{"formula": "tetragonal ordered Sc0.5Al0.5N", "sg": "P4/nmm, No. 129", "xc": "MACE-MPA-0+D3(BJ) (machine-learned potential)", "E_f [eV atom⁻¹]": -1.64}
{"formula": "tetragonal In2STe2", "sg": "I4_1md, No. 109", "xc": "PBEsol", "remark": "doubtful", "mean clamped-ion dielectric constant": 6.559, "mean long-wavelength refractive index": 2.561}
{"formula": "Hg3STeSe", "sg": "Cc", "xc": "optB86b-vdW", "remark": "doubtful: it includes the strain energy of another functional's geometry", "E_f [eV atom⁻¹]": -0.12}
{"formula": "monoclinic CaPbCdO2Cl2", "sg": "Cm, No. 8", "xc": "LDA", "remark": "doubtful: it includes the strain energy of another functional's geometry", "E_f [eV atom⁻¹]": -1.88}
{"formula": "tetragonal LaRhAl5", "sg": "P4/mmm, No. 123", "xc": "HSE06", "remark": "doubtful: it includes the strain energy of another functional's geometry", "E_f [eV atom⁻¹]": -0.68}
{"formula": "B2Al4P5As", "sg": "P3m1", "case": "+0.75% biaxial strain in the (0001) plane", "xc": "r²SCAN", "theoretical E_gap [eV]": 0.92}
{"formula": "cubic LiTiCu4", "sg": "F-43m, No. 216", "xc": "r²SCAN", "average volume per atom [Å^3/atom]": 13.0}
{"formula": "orthorhombic PtPdAgZn", "sg": "Pmmm, No. 47", "xc": "HSE06", "near-Fermi-level density of states (DOS, window half-width ≈ 0.2 eV) [states/eV per atom]": 0.271, "⟨vF⟩ [10⁵ m/s]": 8.609, "G_Hill [GPa]": 38.43, "polycrystalline Young's modulus (Hill) [GPa]": 106.3, "VRH Poisson's ratio": 0.384, "polycrystalline longitudinal elastic wave velocity vl [km s⁻¹]": 3.980}
{"formula": "monoclinic TiPt2Se5Te", "sg": "Cm, No. 8", "case": "in the unit cell of ZrPt2Se5Te", "xc": "r²SCAN+D3(BJ)", "avg. NN distance rNN [angstrom]": 2.517, "average distance from the Ti site to its 8 nearest neighbors [angstrom]": 2.802}
{"formula": "orthorhombic Li2SnS3", "sg": "Imm2, No. 44", "xc": "PET-MAD-S 1.6 (machine-learned potential)", "remark": "without LO-TO splitting", "highest-frequency Γ mode without LO–TO splitting [cm^-1]": 387}
{"formula": "Hf2TiSe6", "sg": "R-3", "xc": "r²SCAN+D3(BJ)", "average volume per atom [Å^3/atom]": 24.1}
{"formula": "tetragonal yttrium dicarbide", "case": "(001) biaxial strain, ε = +2%", "xc": "HISS", "theoretical E_gap [eV]": 0.00, "measured": "unstrained YC2 (CaC2 type (C11a), body-centred tetragonal, I4/mmm): band gap = 0 eV (a metal, no gap)"}
{"formula": "orthorhombic MgHg2SSe2", "sg": "Cmc2_1, No. 36", "xc": "TM", "theoretical direct band gap [eV]": 0.587}
{"formula": "monoclinic Cd6Te4SSe", "sg": "Cm, No. 8", "xc": "r²SCAN", "theoretical E_gap [eV]": 1.21}
{"formula": "CuAu-ordered In0.5Ga0.5P", "sg": "P-4m2, No. 115", "xc": "LDA", "average volume per atom [Å^3/atom]": 22.2}
{"formula": "CaZn2Ag2", "sg": "I4/mmm", "xc": "HSE06", "theoretical E_gap [eV]": 0.00}